DFT results

- clean molybdenum (110) surface, full inhibitor layer of butanal (bound by butanal → C4H7O* + ½ H2), 5.9 molecules per nm² in a 1.54 nm² surface cell: r2SCAN+rVV10 largest opening diameter after removal of the most weakly bound molecule 0.4 Å, fractional coverage based on van der Waals radii 1, largest gap diameter 0.3 Å, average height of each molecule's highest atom above the surface 5.9 Å
- amorphous SiO2 with 4.1 OH per nm², full inhibitor layer of octylphosphonic acid (bound by OctPO3H2 + OH* → PC8H18O3* + H2O), 1.45 nm² cell, 4.1 molecules per nm²: r2SCAN+rVV10 (remark: one patch of a glass that a learned potential made; the slab has a lower form) largest opening diameter after removal of the most weakly bound molecule 0.7 Å, fractional coverage based on van der Waals radii 1, largest gap diameter 0.2 Å, average height of each molecule's highest atom above the surface 9.7 Å
- bare (100) face of TiN, full inhibitor layer of 1-octanethiol (bound by OctSH → C8H17S* + ½ H2), 5.6 molecules per nm² in a 1.78 nm² surface cell: r2SCAN+rVV10 (remark: the layer may not be full) largest opening diameter after removal of the most weakly bound molecule 0.5 Å, fractional coverage based on van der Waals radii 1, largest gap diameter 0.0 Å, average height of each molecule's highest atom above the surface 12.3 Å
- clean C54-TiSi2(001) surface, full inhibitor layer of (dimethylamino)trimethylsilane (bound by SiMe3(NMe2) → SiC3H9* + C2H6N*), 1.3 molecules per nm² in a 1.57 nm² surface cell: r2SCAN+rVV10 (remark: the slab has a lower form) largest opening diameter after removal of the most weakly bound molecule 7.2 Å, fractional coverage based on van der Waals radii 0.69, largest gap diameter 2.9 Å, average height of each molecule's highest atom above the surface 4.4 Å
- clean copper (111) surface, full inhibitor layer of benzenethiol (bound by PhSH → C6H5S* + ½ H2), 5.4 molecules per nm² in a 1.48 nm² surface cell: r2SCAN+rVV10 (remark: the full layer is bonded otherwise than a lone molecule) largest opening diameter after removal of the most weakly bound molecule 1.7 Å, fractional coverage based on van der Waals radii 1, largest gap diameter 0.1 Å, average height of each molecule's highest atom above the surface 6.9 Å
- Si(100)-(2×1), with one OH and one H on each dimer, and every OH on the same side of the row, full inhibitor layer of aniline (bound by aniline → C6H6N* + H*, opening a bond of the surface), 1.18 nm² cell, 2.5 molecules per nm²: r2SCAN+rVV10 (remark: this layer may not form) largest opening diameter after removal of the most weakly bound molecule 6.2 Å, fractional coverage based on van der Waals radii 0.67, largest gap diameter 4.0 Å, average height of each molecule's highest atom above the surface 4.4 Å
- OH-terminated amorphous Al2O3 (7.2 OH nm⁻²), full inhibitor layer of methanethiol (bound by MeSH + OH* → CH3S* + H2O), 4.5 molecules per nm² in a 1.11 nm² surface cell: r2SCAN+rVV10 (remark: one patch of a glass that a learned potential made; the full layer is unfavourable at 200 °C and 100 Pa; the slab has a lower form) largest opening diameter after removal of the most weakly bound molecule 4.3 Å, fractional coverage based on van der Waals radii 0.74, largest gap diameter 3.0 Å, average height of each molecule's highest atom above the surface 2.1 Å
- Cu2O(100) with a bridging OH density of 5.6 nm⁻², as a model of the native oxide on Cu, full inhibitor layer of bis(dimethylamino)dimethylsilane (bound by SiMe2(NMe2)2 + H* → SiC4H12N* + C2H7N), 1.4 molecules per nm² in a 1.43 nm² surface cell: r2SCAN+rVV10 largest opening diameter after removal of the most weakly bound molecule 8.7 Å, fractional coverage based on van der Waals radii 0.59, largest gap diameter 3.9 Å, average height of each molecule's highest atom above the surface 3.9 Å